Computed values

According to r²SCAN, scandium-doped Hf0.5Zr0.5O2, monoclinic P21/c polymorph, 12.5% cation-site substitution, 3.12% of O sites vacant as compensation (in-plane lattice fixed to the polar phase's (001) plane at 0% biaxial strain, most stable orientation of this phase, one Hf14Zr14Sc4O62 special quasirandom structure) (remark: not checked against measurements) has a shortest pseudocubic lattice parameter of 5.054 Å, a middle pseudocubic lattice parameter of 5.235 Å and a maximum pseudocubic lattice parameter of 5.303 Å.
At the r²SCAN level, amorphous In-Sn oxide (In:Sn = 5:1) (remark: a learned potential made the glass; not checked against measurements; sensitive to soft modes) shows an ionic part of the static dielectric constant of 12.9.
According to DD-RSH-CAM, Hf_{Mo} in 2H-molybdenum disulfide has a zero-phonon line energy E_ZPL for capture of a hole by the defect with charge -2 of 0.74 eV, an E_rel (h⁺ capture at q = -2) of 0.02 eV, a PL band maximum ħω_max for radiative capture of a VBM hole in charge state -2 of 0.72 eV and an emission bandwidth at 300 K for hole capture by a center of charge -2 of 0.08 eV.
At the HSE level, an N atom (bonded to 3 Si at 1.75 to 1.81 Å; 1.2 Å into the amorphous Si3N4 from the interface) in a stack of Si3N4 layer on the (111) surface of silicon (remark: one small model of the interface) shows an IAO atomic charge of nitrogen in the electronic ground state of -1.07 e.
At the ωB97M-V//ωB97X-D3(BJ) level, the gas-phase dissociation MoCp2(OH)⁺ → MoCp(OH)⁺ + Cp (remark: not checked against measurements) shows a D(0 K) of 3.78 eV.
According to r2SCAN+rVV10, Cr-substituted polar orthorhombic Hf0.5Zr0.5O2 with Cr on 18.8% of cation sites and 4.69% of the O sites vacant to compensate it (σ = 0, single SQS configuration, Hf13Zr13Cr6O61) (remark: the cell is held, and may deform if free) has an effective polar phonon frequency of 298 cm-1.
According to HSE06 on r2SCAN geometries, an O atom (neighbours Ga at 1.85 Å (which has 4 O), Zn at 1.95 Å (4 O), Zn at 2.09 Å (4 O); H at 1.96 Å; 1.96 Å from the defect) at interstitial H (charge 0; as H on metal; nearest metals Zn at 1.7 Å, Ga at 2.4 Å, In at 2.7 Å, Zn at 2.8 Å and Ga at 2.9 Å) in amorphous InGaZnO4 (remark: a learned potential made the glass; the structure isn't a minimum in HSE06; this form is never the stable one in HSE06) has a ¹⁷O isotropic hyperfine coupling constant of -64.0 MHz, a smallest-magnitude principal component of the oxygen-17 hyperfine interaction of -42.0 MHz, a ¹⁷O hyperfine tensor eigenvalue of second-largest magnitude of -42.0 MHz and a largest-magnitude principal value of the ¹⁷O hyperfine tensor of -110 MHz.
At the r²SCAN level, an O atom (bonded to 3 In and 1 Zn; 3.31 Å from the defect) at interstitial H (charge +1; as a hydroxyl; nearest metals Zn at 2.3 Å, In at 2.4 Å, In at 2.5 Å, Zn at 2.6 Å and In at 3.0 Å) in a-In–Ga–Zn–O with cation ratio In:Ga:Zn = 5:1:6 (remark: not checked against measurements; a learned potential made the glass; without the cell's charged background, about 0.2 eV higher per unit of positive charge; with the core hole its sign may differ) shows an initial-state O 1s core-level binding energy shift relative to the O average in the defect-free film of -0.30 eV and an initial-state O 1s core-level shift (CLS) from the same atom's binding energy in the pristine structure of 0.09 eV.
According to dielectric-dependent range-separated hybrid r2SCAN, the O adatom on freestanding monolayer 2H-WSe2 under 4% biaxial tensile strain (remark: the same atoms are lower as another defect; a charge is only barely stable; such values missed their lab check) has an ε(+/0) − E_v of 0.01 eV, an E_c − ε(+/0) of 1.95 eV and a vacuum-referenced (+1/0) charge transition level of -5.84 eV.
According to r2SCAN-D4//PBE0-D3(BJ), the gas-phase reaction GeI4 + H2S → GeI3(SH) + HI (remark: not checked against measurements; the barrier from the reactants' complex may be much higher) has a single-step enthalpy of the transition state relative to separated reactants at 298 K of 111.8 kJ mol⁻¹.
At the HSE06 on r2SCAN geometries level, an O atom (bonded to 2 In and 1 Ga; 3.66 Å from the defect) at an O vacancy holding one H (charge -1; as H on metal; the missing O was bonded to 2 In and 1 Ga; nearest metals In at 1.9 Å, Ga at 2.1 Å, In at 2.3 Å, Zn at 2.7 Å and Zn at 3.2 Å) in a-In–Ga–Zn–O with cation ratio In:Ga:Zn = 2:1:1 (remark: such values missed their lab check; a learned potential made the glass; it may ionize in a larger cell; metals trap two of the electrons, and in HSE06 such forms are almost never as stable as charge +1) shows a ¹⁷O quadrupolar coupling constant C_Q of 6.21 MHz.
At the r²SCAN level, a nearest-neighbor O_{As}–H_{i} pair in gallium arsenide (GaAs) (net charge 0 e) (remark: such values missed their lab check; one k-point can split like atoms by about 0.3 eV) shows an As 3d ΔBE (initial state, defective minus perfect crystal, 4-atom average at 3.8 Å from the defect center) of 0.08 eV, an As 3d ΔBE (initial state, defective minus perfect crystal, 3-atom average at 4.0 Å from the defect center) of -0.15 eV and an As 3d ΔBE (initial state, defective minus perfect crystal, 3-atom average at 4.1 Å from the defect center) of -0.03 eV.
At the RPBE//r2SCAN+rVV10 level, CF3COOH adsorbed on bare (100) face of TiN (simulation cell cross-section 1.16 nm²) (remark: not checked against measurements) shows a molecular ΔE_ads (negative for binding) of -0.27 eV.
At the LDA level, zinc blende ZnO (fully relaxed cell) shows a unit-cell parameter a of 4.491 Å.
At the r2SCAN+rVV10 level, Sm-doped, O-deficient tetragonal ZrO2 (P42/nmc) with Sm on 6.25% of cation sites and compensating vacancies on 1.56% of O sites (σ = 0, single SQS configuration, Zr30Sm2O63) (remark: this method missed its lab check) shows a ⟨ε^S⟩, static relative permittivity of 42.1, a smallest eigenvalue of the static ε_r tensor at zero strain change of 21.5, a middle eigenvalue of the static dielectric tensor at fixed strain of 51.8 and a maximum principal static dielectric constant, strain-clamped of 53.0.
According to HSE06+D3(BJ), an O vacancy near the interface of amorphous HfO2 on monolayer WS2 (6.1 Å into the amorphous HfO2 from interface 1, at a site bonded to 3 Hf) (remark: one site in one model; one charge is only metastable; includes a wider rearrangement of the stack; not converged with the cell's size; a lower structure may be missing; this method missed its lab check) has an ε(+2/+1) − E_VBM (monolayer WS2) of 2.80 eV, a transition level below conduction band of monolayer WS2 (+2/+1) of -0.74 eV, an E(+2/+1) − E_V, with E_V of amorphous HfO2 of 4.11 eV, an E_c − E(+2/+1), amorphous HfO2 of 1.45 eV, an ε(+2/0) − E_VBM (monolayer WS2) of 2.77 eV and a transition level below conduction band of monolayer WS2 (+2/0) of -0.70 eV.
At the r²SCAN level, vanadium (V, which isn't a vacancy) on Si's site in 4H-SiC in P63mc (on the 2a site with 4 C neighbours at a mean 1.88 Å) shows a d_min(V–C), q = 0 of 1.96 Å, a V dopant offset from the lattice site at q = 0 of 0.05 Å, a d_min(V–C), q = -1 of 2.02 Å and a V dopant offset from the lattice site at q = -1 of 0.08 Å.
At the r2SCAN+rVV10 level, the band of the S-C stretch of CH2 bonded to C and S (mixed with the skeletal bend at Mo bonded to 10 Mo and S; one mode per cell) at the reacting site after the step EtSH → SEt* + H* (EtSH dissociates at a bond to H) on clean Mo(110) (supercell cross-section 1.1 nm²) (remark: such values missed their lab check in r2SCAN+rVV10; the product may have lower forms) shows a harmonic frequency of 605 cm-1 and a harmonic wavenumber ν̃ of the deuterated analogue (D instead of H) of 577 cm-1.
At the rev-vdW-DF2 level, the decomposition of surface-bound SiClN(CH3)2 to surface-bound N(CH3)2 and SiCl on silicon-terminated TaSi2(10-12) (remark: this method missed its lab check) shows an E_a from the adsorbed reactant of 0.42 eV.
At the rev-vdW-DF2 level, Mo(NtBu)2(NMe2)2 adsorbed on bare RuO2(110) (coverage 0.85 per nm², intact) (remark: partly dissociated, with a bond stretched by over 18%; at best metastable, as a reacted form is lower in r2SCAN+rVV10) shows a closest bonding distance of adsorbate Mo to surface O of 2.04 Å.
According to rev-vdW-DF2, O adatom on Co/Si-terminated CoSi(100) has a shortest interfacial O–Si bond, adsorbate O to surface Si of 1.75 Å and a shortest interfacial O–Co bond, adsorbate O to surface Co of 1.97 Å.
At the LAK + Landauer transport level, the bcc Mo(110) / one sheet of graphene / bcc Mo(110) junction (listed from the bottom up, matched at 6:8:6 surface cells, strained by up to 2.3%, each crystal's close-packed rows turned from the last one's by 7° then 7°, taking the sheet's zigzag rows) (remark: the same calculation in r2SCAN missed its lab check on sharp joins of pure metals; an idealized interface; a layer is distorted or partly rebuilt) shows an area-normalized resistance of 3.12 fΩ m², a mean electron reflectivity of 77.8 % and a Landauer conductance per unit area of 0.2498 ×10¹⁵ S/m².
According to binary-encounter-Bethe (BEB) theory on Hartree-Fock orbitals with an ωB97M-V threshold, gaseous Nb(NH2)3 (name: triamidoniobium) (remark: not checked against measurements; Hartree-Fock's electronic state may differ from DFT's) has a peak electron-impact TICS of 13.3 Å² and an incident electron energy at maximum ionization cross section of 74 eV.
At the ωB97M-V//ωB97X-D3(BJ) level, the unimolecular decomposition of CF3OCF=CF2 to CF3OCFCF + F in the gas phase (parent molecule: perfluoro(methyl vinyl ether)) (remark: not checked against measurements) shows a bond strength (BDE, 0 K) of 5.53 eV.